Simulation summary

At the r2SCAN meta-GGA level, Ca solute at the Σ5(210)[001] STGB in bcc Mo (most stable site, one solute atom per 0.89 nm²) shows a shortest Ca-Mo distance from the solute of 2.90 Å, a Bader charge of the Ca solute of 1.19 e and a Voronoi volume of the Ca solute of 20.0 Å³.